First-principles data

| Crystal | Symmetry | Method | Li insertion capacity [mAh/g] |
|---|---|---|---|
| α-MnMoO4-type CrVO4 | C2/m | r2SCAN+U | 154 |